First-principles data

Task: estimate the r2SCAN+rVV10 result for BiK2Mg4Rb2Sb3 (I4mm) (remark: doubtful: it includes the strain energy of another functional's geometry).
Answer: energy of mixing from RbKMg2Bi2 and RbKMg2Sb2 in the P4mm structure 0.900 meV/atom